Simulation summary

compound & system & method & remark & transition level below conduction band (+1/0) [eV] & transition level below conduction band (0/-1) [eV] & transition level above valence band (+1/0) [eV] & transition level above valence band (0/-1) [eV] \\
\hline
substitutional nitrogen impurity (N_O) in low-density (5.53 g cm⁻³) amorphous InGaZnO$_{4}$ & at an O site originally bonded to Ga at 1.83 Å, Zn at 1.98 Å, In at 2.16 Å, Zn at 2.49 Å & DFT (r2SCAN) & a learned potential made the glass; not checked against measurements, and a related check on crystals missed; a single hole may be bound too weakly; one site in one model & 1.39 & 0.45 & 0.01 & 0.94 \\